DFT results

Ba3PbCl8 (barium lead chloride) (I4/mmm, tetragonal) by r²SCAN+rVV10 => energy of formation -2.61 eV per atom